Crystal  Space group  System  Method  Calculated E$_{gap}$ [eV]
Mo$_{3}$WNb$_{2}$  Cmm2, #35  -3% biaxial strain parallel to (001)  PW91  0.0